{"formula": "orthorhombic HfTiAu₈Zn₆", "sg": "Cmmm, #65", "case": "+1.2% uniaxial strain along [100]", "xc": "MACE-MPA-0 (machine-learned potential)", "volume [A^3/atom]": 16.7}
{"formula": "trigonal GaAl₃B₂N₆", "sg": "P3m1, #156", "case": "at 10 GPa", "xc": "GLLB-SC", "hole effective mass (harmonic mean over directions) [m_0]": 0.783}
{"formula": "Ra2LaOsO6", "sg": "Fm-3m", "case": "+3% biaxial strain in the (001) plane", "xc": "r2SCAN", "calculated density [g/cm3]": 8.525, "mean nearest-neighbor separation [angstrom]": 2.247, "smallest first-neighbour distance of osmium [angstrom]": 1.968, "longest center-to-vertex distance in the Os coordination polyhedron [angstrom]": 2.016, "out-of-plane strain ε_⊥ for the (001) orientation [%]": -1.564}
{"formula": "La6Bi3PSe2", "sg": "C2/m", "xc": "r2SCAN", "electronic density of states near the Fermi level (within about 0.4 eV) [states/eV per atom]": 0.377}
{"formula": "AlGaSSe2", "sg": "P43", "xc": "optB88-vdW", "remark": "doubtful: it includes the strain energy of another functional's geometry", "formation enthalpy [eV/atom]": -0.79}
{"formula": "tetragonal CaCrRh₂", "sg": "P4/mmm, #123", "xc": "PBEsol+DMFT", "calculated bandgap energy [eV]": 0.00}
{"formula": "trigonal HfZrCr₄", "sg": "P-3m1, #164", "xc": "HISS", "calculated bandgap energy [eV]": 0.00}
{"formula": "tetragonal CdSnSeTe", "sg": "I-4m2, #119", "case": "on the lattice of SnPbSeTe", "xc": "PBEsol", "electronic density of states near the Fermi level (within about 0.2 eV) [states/eV per atom]": 0.237}
{"formula": "ZnO", "sg": "P3m1", "experiment": "ZnO (zincite, P63mc): refractive index = 2", "xc": "HSE06", "power reflection coefficient at 589 nm [%]": 11.62, "refractive index at 589 nm": 2.034, "589 nm extinction coefficient": 0.000, "refractive index at 193 nm": 1.892, "193 nm extinction coefficient": 0.339}
{"formula": "tetragonal Na₂UF₈", "sg": "I4/mmm, #139", "case": "+1.2% biaxial strain in the (001) plane", "experiment": "unstrained Na2UF8 (I4/mmm): a = 5.27, c = 11.2 Å (single crystal, X-ray diffraction)", "xc": "HSE06", "a-axis lattice constant [angstrom]": 5.676, "lattice parameter c [angstrom]": 10.44, "calculated density [g/cm3]": 4.304, "mean nearest-neighbor separation [angstrom]": 2.168, "smallest first-neighbour distance of fluorine [angstrom]": 2.104, "longest center-to-vertex distance in the F coordination polyhedron [angstrom]": 2.104}
{"formula": "triclinic C₁₄H₁₀N₄O₄", "sg": "P-1, #2", "xc": "HSE06+D3(BJ)", "remark": "doubtful: it includes the strain energy of another functional's geometry", "formation enthalpy [eV/atom]": -0.19}
{"formula": "HgZn4Te5", "sg": "R3m", "case": "+2% uniaxial strain along [0001]", "xc": "r2SCAN", "hole effective mass (harmonic mean over directions) [m_0]": 0.236, "strain energy per atom [meV per atom]": 2.744, "uniaxial normal stress (compression negative) [GPa]": 1.506}